MACE-MPA-0 (machine-learned potential) run on tetragonal ZrNi2Si2 (I4/mmm), -1% biaxial strain in the (100) plane finished: E(ε) − E(0) = 2.532 meV per atom, mean in-plane stress σ∥ (positive = tensile) = -3.020 GPa
DFT (LDA) run on Ag3SnTe4 (Pmn21) finished: theoretical E_gap = 0.00 eV
DFT-r2SCAN run on MnAl12 (Im-3), +1.5% biaxial strain in the (001) plane, other dimensions held finished: density of states within about 0.4 eV of the Fermi energy = 0.283 states/eV per atom, E(ε) − E(0) = 5.142 meV per atom, mean in-plane stress σ∥ (positive = tensile) = 3.315 GPa
DFT-PBEsol run on monoclinic YScO4 (Cm), -1% biaxial strain in the (001) plane (remark: doubtful) finished: average electron effective mass = 1.09 mₑ